We ran r²SCAN+U on LuCuO3 (space group No. 62) and found that its energy of formation is -2.25 eV per atom.
We ran r2SCAN meta-GGA on BaLa2Se2F4 (space group I4/mmm) and found that its energy of formation is -3.61 eV per atom.
When PbBi3 (space group No. 166) is calculated with r²SCAN+D4, the energy of formation is 0.03 eV per atom.
We ran r2SCAN meta-GGA on Tl3VO4 (space group No. 173) and found that its energy of formation is -1.69 eV per atom.
When NiAs-type AlP is calculated with r2SCAN meta-GGA, the energy of formation is -0.44 eV per atom. Experimentally, AlP (F-43m) has a formation enthalpy of -166.5 kJ/mol, or -0.8628 eV/atom (single crystal, 298 K).
We ran r2SCAN meta-GGA on Zn3Ga4N6 (space group No. 58) and found that its energy of formation is -0.36 eV per atom.
When HgGeS (space group No. 11) is calculated with r²SCAN+rVV10, the energy of formation is -0.12 eV per atom.
When Mg2CrNb2O8 (space group P21/c) is calculated with r²SCAN+U, the energy of formation is -2.84 eV per atom.
When Rh3AgIn4 (space group No. 229) is calculated with r²SCAN+rVV10, the energy of formation is -0.36 eV per atom.
We ran r2SCAN meta-GGA on Rb2Zn2Sb2I (space group No. 139) and found that its energy of formation is -0.72 eV per atom.
When GeAs3 (space group R-3m) is calculated with r2SCAN meta-GGA, the energy of formation is 0.04 eV per atom.
We ran r2SCAN meta-GGA on BeWO4 (space group No. 216) and found that its energy of formation is -2.49 eV per atom.